Computed values

(100) orthorhombic BaInP surface in Pnma, film thickness 7.6 Å; HSE06; calculated energy band gap 0.0 eV
orthorhombic ZrTiTaGe2 in Cmmm; HSE06; calculated energy band gap 0.0 eV